DFT results

Compound  Space group  System  Theory  VRH shear modulus G [GPa]  Hill-averaged Young's modulus [GPa]  C11 [GPa]  C12 [GPa]  C44 [GPa]
barium selenide (BaSe)  Fm3̄m  on the lattice of BaS  r²SCAN  26.93  70.13  140.3  18.55  14.47